Calculated properties

formula, case, method, remark, "energy of the transition state less that on the clean surface, both relative to the gas [eV]"
the reaction MoO* → Mo* + O* on Si-terminated Mo3Si(110) precovered with 14.8 Si per nm², 1.35 nm² cell, rev-vdW-DF2, "this method missed its lab check on clean surfaces' barriers; the layer has a lower arrangement that the search missed; the barrier may be too high, as the path starts above the reactants' lowest state; the saddle has no imaginary mode on a rigid slab; a lower path, on which other bonds change too, may exist", -0.51
reaction Rh(Me-amd)(CO)2* → Rh(CO)2* + Me-amd* on Rh(111) precovered with 10.2 O per nm², "1.57 nm² cell, Me-amd: N,N'-dimethylacetamidinate", rev-vdW-DF2, this method missed its lab check on clean surfaces' barriers; DFT didn't follow the whole path; it binds differently on the clean surface, 2.52
HCOOH* → CHOH* + O* on Ru(10-15) with 2.4 Me-amd per nm², "1.69 nm² cell, Me-amd: N,N'-dimethylacetamidinate", RPBE//rev-vdW-DF2, the clean surface was searched harder than the layer; the clean surface's cell may differ in width, 1.16
H2* → 2 H* on Ni/Si-terminated NiSi(111) at 6.9 Cl nm⁻² precoverage, supercell area of 1.16 nm², r²SCAN+rVV10//rev-vdW-DF2, the same calculation in rev-vdW-DF2 missed its lab check on clean surfaces' barriers; DFT didn't follow the whole path; it binds differently on the clean surface, 0.39
the reaction MoH2Cp2* → MoH2(cyclo[CCHCHCHCH])(Cp)* + H* on Mo(110) precovered with 11.4 O per nm², 1.75 nm² cell, rev-vdW-DF2, "this method missed its lab check on clean surfaces' barriers; the layer has a lower arrangement that the search missed; the barrier may be far too high, as the path may not begin at the reactant's lowest pose; it binds differently on the clean surface", 2.33
reaction Ru(acac)3* → Ru(acac)2* + acac* on Al-terminated RuAl(100) precovered with 22.3 Ru per nm², "1.61 nm² cell, acac: acetylacetonate", rev-vdW-DF2, "this method missed its lab check on clean surfaces' barriers; the barrier may be too high, as the path starts above the reactants' lowest state; the search may have missed a lower arrangement of the layer; the clean surface's value is doubtful; only an estimate, as no saddle converged; it binds differently on the clean surface", -3.86
the reaction Al(CH3)3* → Al(CH3)2* + CH3* on Al/Co-terminated CoAl(110) precovered with 3.3 CH2CHCH2 per nm², 0.91 nm² cell, r²SCAN+rVV10//rev-vdW-DF2, "the same calculation in rev-vdW-DF2 missed its lab check on clean surfaces' barriers; only an estimate, as no saddle converged; the slab's lower magnetic state isn't used; DFT didn't follow the whole path; the clean surface's value is doubtful", 0.90
reaction Ir(C2H4)2(acac)* → Ir(CH3C(O)CC(CH3)O)(C2H4)2* + H* on Ir(111) precovered with 2.5 acac per nm², "1.61 nm² cell, acac: acetylacetonate", RPBE//rev-vdW-DF2, "the barrier may be far too high, as the path may not begin at the reactant's lowest pose; it binds differently on the clean surface", 4.03
reaction Si2H6* → 2 SiH3* on Si-terminated CoSi2(111) precovered with 1.3 iPr-amd per nm², "1.49 nm² cell, iPr-amd: N,N'-diisopropylacetamidinate", optB88-vdW//rev-vdW-DF2, the same calculation in rev-vdW-DF2 missed its lab check on clean surfaces' barriers; the clean surface's cell may differ in width, 0.32
"WF6(ads) → WF5(ads) + F(ads) on Si-terminated tetragonal WSi2(112), N(CH3)2-precovered at 3.2 nm⁻²", supercell area of 1.24 nm², RPBE//rev-vdW-DF2, the clean surface's value is doubtful; it binds differently on the clean surface, 0.67
step H2* + I* → HI* + H* on Al/Sc-terminated Al3Sc(111) at a pre-existing I coverage of 6.0 per nm², supercell area of 1.16 nm², r²SCAN+rVV10//rev-vdW-DF2, "the same calculation in rev-vdW-DF2 missed its lab check on clean surfaces' barriers; the barrier may be too high, as the path starts above the reactants' lowest state; it binds differently on the clean surface", 0.48
elementary step Ni(CH2CHCH2)2* → Ni(CH2CHCH2)* + CH2CHCH2* over the Al/Ni termination of NiAl(110) after deposition of 12.8 Al atoms per nm², supercell area of 0.94 nm², r²SCAN+rVV10//rev-vdW-DF2, the same calculation in rev-vdW-DF2 missed its lab check on clean surfaces' barriers; the surface itself rearranges; it binds differently on the clean surface, -1.09
reaction RuCl2* → RuCl* + Cl* on Ru/Si-terminated CsCl-type RuSi(110) precovered with 14.4 Si per nm², supercell area of 0.97 nm², rev-vdW-DF2, "this method missed its lab check on clean surfaces' barriers; the saddle has no imaginary mode on a rigid slab; a lower path, on which other bonds change too, may exist", -1.32
reaction AlH3(N(CH3)3)* → AlH3* + N(CH3)3* on Al-terminated Al3Ta(110) precovered with 7.2 Br per nm², supercell area of 1.4 nm², rev-vdW-DF2, this method missed its lab check on clean surfaces' barriers; the layer has a lower arrangement that the search missed; the surface itself rearranges; may include a further rebuilding of the surface; the saddle is mainly another motion than the bond's breaking; it binds differently on the clean surface, 0.61
I loss from SiI2* to give SiI* and I* on the Si-terminated (10-12) facet of TaSi2 already carrying 15.7 Si adatoms per nm², supercell area of 1.53 nm², RPBE//rev-vdW-DF2, "the barrier may be too high, as the path starts above the reactants' lowest state; counts from the reactant's rearranged layer; the top may be too high, as its layer is in a higher form than the reactant's; the layer is metastable; the clean surface's value is doubtful", 0.24
"dissociation of adsorbed MoF5 into adsorbed MoF4 and F on I-covered, Si-terminated tetragonal MoSi2(112) (5.6 I nm⁻²)", supercell area of 1.24 nm², RPBE//rev-vdW-DF2, "the surface itself rearranges; the layer rearranges into a higher form than its reference, and a lower one may exist; the search may have missed a lower arrangement of the layer; it binds differently on the clean surface; further bonds break past the saddle", 3.42
formation of IrF5* and F* from IrF6* on the Al/Ir-terminated IrAl(110) slab with H preadsorbed at an areal density of 7.8 nm⁻², supercell area of 1.02 nm², r²SCAN+rVV10//rev-vdW-DF2, "the same calculation in rev-vdW-DF2 missed its lab check on clean surfaces' barriers; the layer rearranges into a higher form than its reference, and a lower one may exist; the clean surface's value is doubtful", -0.01